First-principles data

[HSE] LuInNb2O8 (Cm, #8): calculated E_gap = 4.93 eV
[GW (G0W0 from r²SCAN)] HgTl2ClF (I-4m2, #119): calculated E_gap = 3.24 eV